Simulation summary

CuIn$_5$S$_8$ (space group C2), for T = 300 K; r2SCAN meta-GGA; lattice thermal conductivity 4.9 W/(m K); isotopically pure lattice thermal conductivity 4.9 W/(m K); lattice thermal conductivity in 100 nm grains 2.5 W/(m K); lattice thermal diffusivity 3.2 mm²/s; isochoric heat capacity 1.52 MJ/(m³ K); heat capacity weighted anharmonic linewidth percent of frequency 1.5
LaSe$_2$ (space group P2$_1$/c), for T = 600 K; r²SCAN+rVV10; lattice thermal conductivity 1.3 W/(m K); isotopically pure lattice thermal conductivity 1.3 W/(m K); lattice thermal conductivity in 100 nm grains 1.1 W/(m K); lattice thermal diffusivity 0.85 mm²/s; isochoric heat capacity 1.58 MJ/(m³ K); heat capacity weighted anharmonic linewidth percent of frequency 3.1
Gd4Si3S12 (space group R3c), at 600 K; r2SCAN meta-GGA; lattice thermal conductivity 0.44 W/(m K); isotopically pure lattice thermal conductivity 0.44 W/(m K); lattice thermal conductivity in 100 nm grains 0.42 W/(m K); lattice thermal diffusivity 0.23 mm²/s; isochoric heat capacity 1.86 MJ/(m³ K); heat capacity weighted anharmonic linewidth percent of frequency 7.1
SrLaMo$_2$O$_8$ (space group I$\bar{4}$), for T = 300 K; r²SCAN+U; lattice thermal conductivity (a) 3.3 W/(m K); lattice thermal conductivity (b) 3.3 W/(m K); lattice thermal conductivity (c) 2.7 W/(m K)
WOBr$_4$ (space group I4), for T = 300 K; r²SCAN+rVV10; lattice thermal conductivity (a) 0.80 W/(m K); lattice thermal conductivity (b) 0.80 W/(m K); lattice thermal conductivity (c) 6.1 W/(m K)
Mg2MnWO6 (space group R3), at 300 K; r²SCAN+U; lattice thermal conductivity 6.0 W/(m K); isotopically pure lattice thermal conductivity 6.0 W/(m K); lattice thermal conductivity in 100 nm grains 3.7 W/(m K); lattice thermal diffusivity 2.1 mm²/s; isochoric heat capacity 2.87 MJ/(m³ K); heat capacity weighted anharmonic linewidth percent of frequency 2.0
Mn<sub>3</sub>NiMgO<sub>8</sub> (space group R-3m), 600 K; r²SCAN+U; lattice thermal conductivity (a) 10 W/(m K); lattice thermal conductivity (b) 10 W/(m K); lattice thermal conductivity (c) 4.5 W/(m K)
BaYAgS3 (space group Cmcm), at 600 K; r2SCAN meta-GGA; lattice thermal conductivity (a) 1.4 W/(m K); lattice thermal conductivity (b) 0.67 W/(m K); lattice thermal conductivity (c) 0.84 W/(m K)
Ba$_2$FeS$_3$ (space group Pnma), for T = 600 K; r²SCAN+rVV10; lattice thermal conductivity (a) 1.2 W/(m K); lattice thermal conductivity (b) 1.6 W/(m K); lattice thermal conductivity (c) 1.2 W/(m K)
FeScF$_6$ (space group R$\bar{3}$), for T = 300 K; r²SCAN+U; lattice thermal conductivity 4.5 W/(m K); isotopically pure lattice thermal conductivity 4.5 W/(m K); lattice thermal conductivity in 100 nm grains 4.1 W/(m K); lattice thermal diffusivity 1.8 mm²/s; isochoric heat capacity 2.46 MJ/(m³ K); heat capacity weighted anharmonic linewidth percent of frequency 3.3
La4NiCo3O12 (space group P-1), at 600 K; r²SCAN+U; lattice thermal conductivity 2.1 W/(m K); isotopically pure lattice thermal conductivity 2.1 W/(m K); lattice thermal conductivity in 100 nm grains 1.9 W/(m K); lattice thermal diffusivity 0.63 mm²/s; isochoric heat capacity 3.40 MJ/(m³ K); heat capacity weighted anharmonic linewidth percent of frequency 5.8
La$_3$AlS$_6$ (space group Cmc2$_1$), for T = 300 K; r²SCAN+rVV10; lattice thermal conductivity (a) 3.3 W/(m K); lattice thermal conductivity (b) 2.8 W/(m K); lattice thermal conductivity (c) 3.9 W/(m K)
GaSiO$_3$ (space group P$\bar{3}$1m), for T = 300 K; r2SCAN meta-GGA; lattice thermal conductivity (a) 50 W/(m K); lattice thermal conductivity (b) 50 W/(m K); lattice thermal conductivity (c) 30 W/(m K)
Cu$_2$(AsO$_4$)Cl (space group P2$_1$/m), for T = 300 K; r2SCAN meta-GGA; lattice thermal conductivity (a) 2.1 W/(m K); lattice thermal conductivity (b) 3.1 W/(m K); lattice thermal conductivity (c) 4.1 W/(m K)
Ba3Zr2VO9 (space group C2/m), at 600 K; r²SCAN+U; lattice thermal conductivity (a) 3.0 W/(m K); lattice thermal conductivity (b) 2.7 W/(m K); lattice thermal conductivity (c) 2.8 W/(m K)
YIn2AlS6 (space group C2/c), at 300 K; r²SCAN+rVV10; lattice thermal conductivity 1.6 W/(m K); isotopically pure lattice thermal conductivity 1.6 W/(m K); lattice thermal conductivity in 100 nm grains 1.1 W/(m K); lattice thermal diffusivity 1.0 mm²/s; isochoric heat capacity 1.53 MJ/(m³ K); heat capacity weighted anharmonic linewidth percent of frequency 2.6
RbCuHfSe$_2$S (space group Cmcm), for T = 300 K; r2SCAN meta-GGA; lattice thermal conductivity (a) 2.9 W/(m K); lattice thermal conductivity (b) 0.56 W/(m K); lattice thermal conductivity (c) 2.7 W/(m K)
MnCrO$_4$ (space group Cmcm), for T = 300 K; r²SCAN+U; lattice thermal conductivity (a) 8.3 W/(m K); lattice thermal conductivity (b) 5.3 W/(m K); lattice thermal conductivity (c) 5.8 W/(m K)
Sr$_2$YFeO$_5$ (space group Cmc2$_1$), for T = 600 K; r²SCAN+U; lattice thermal conductivity (a) 3.0 W/(m K); lattice thermal conductivity (b) 1.8 W/(m K); lattice thermal conductivity (c) 1.4 W/(m K)
AgCuAl2Te4 (space group I-4), at 600 K; r²SCAN+rVV10; lattice thermal conductivity (a) 1.8 W/(m K); lattice thermal conductivity (b) 1.8 W/(m K); lattice thermal conductivity (c) 1.5 W/(m K)
CaCu$_2$O$_4$ (space group Pmna), for T = 600 K; r2SCAN meta-GGA; lattice thermal conductivity (a) 6.4 W/(m K); lattice thermal conductivity (b) 2.2 W/(m K); lattice thermal conductivity (c) 4.5 W/(m K)
GaTaO$_4$ (space group Pnc2), for T = 600 K; r2SCAN meta-GGA; lattice thermal conductivity (a) 4.0 W/(m K); lattice thermal conductivity (b) 3.9 W/(m K); lattice thermal conductivity (c) 2.8 W/(m K)
BiPtAlO$_6$ (space group P$\bar{3}$1c), for T = 600 K; r2SCAN meta-GGA; lattice thermal conductivity 8.4 W/(m K); isotopically pure lattice thermal conductivity 8.4 W/(m K); lattice thermal conductivity in 100 nm grains 5.7 W/(m K); lattice thermal diffusivity 2.5 mm²/s; isochoric heat capacity 3.42 MJ/(m³ K); heat capacity weighted anharmonic linewidth percent of frequency 2.0
Ag$_6$TeO$_6$ (space group R$\bar{3}$), for T = 300 K; r2SCAN meta-GGA; lattice thermal conductivity 1.2 W/(m K); isotopically pure lattice thermal conductivity 1.2 W/(m K); lattice thermal conductivity in 100 nm grains 1.1 W/(m K); lattice thermal diffusivity 0.48 mm²/s; isochoric heat capacity 2.46 MJ/(m³ K); heat capacity weighted anharmonic linewidth percent of frequency 7.0